Calculated properties

compound, space group, case, theory, remark, result
CoGaGe, P4/nmm, -1.2% biaxial strain in the (001) plane, MACE-MPA-0 (machine-learned potential), -, cell volume per atom 14.1 Å³/atom
Sr₂CN₂H₂, "P3̄m1, #164", -, DFT-HSE06, -, "theoretical direct gap Eg,dir 4.787 eV; hole effective mass (harmonic mean over directions) 1.275 m_e"
Au₂SnSb, "P4/mmm, #123", -, SevenNet-l3i5 (machine-learned potential), without LO-TO splitting, top zone-centre optical mode 111 cm⁻¹
UCu₂P₂O₁₀, "C2/m, #12", "(010)-plane biaxial strain: +3%, cell clamped out of plane", DFT-HSE06, -, theoretical bandgap 3.68 eV